According to TASK, an O vacancy with added 2 F near the interface of amorphous HfO2 on amorphous SiO2 (2.0 Å into the amorphous HfO2 from interface 1) (remark: one site in one model; shallow levels aren't counted) has a stable charge state q at EF = EV (amorphous HfO2) of 2 e and a stable defect charge for the Fermi level at the bottom of the conduction band of amorphous HfO2 of 0.00 e.